DFT results

compound, symmetry, functional, E_f [eV per atom], experimental value
monoclinic Ru2Ac3O10, C2/m, DFT-r2SCAN, -2.46, -
monoclinic C21H17NO, P21, r2SCAN+rVV10, -0.06, -
tetragonal ZnAu6, P4/mmm, DFT-r2SCAN, -0.02, -
tetragonal Ni11Ge2Se4, P4mm, r2SCAN+rVV10, -0.29, -
rhombohedral magnesium oxide, R-3m, DFT-r2SCAN, -2.91, "MgO (Fm-3m): formation enthalpy -601.5 kJ/mol, or -3.117 eV/atom (298.15 K)"
Na3AlBi2, Ibam, r2SCAN+rVV10, -0.37, -
hexagonal NbTiCP, P63mc, DFT-r2SCAN, -1.05, -
monoclinic SnAuLaTe3, P21/m, r2SCAN+rVV10, -0.83, -
tetragonal AlTa14, P42/mnm, DFT-r2SCAN, -0.04, -
monoclinic Pt5Rh5Nb2, C2/m, DFT-r2SCAN, -0.48, -
tetragonal SrSe2, I4/mcm, r2SCAN+rVV10, -1.58, -
hexagonal PbAl5Ba5, P-6m2, DFT-r2SCAN, -0.44, -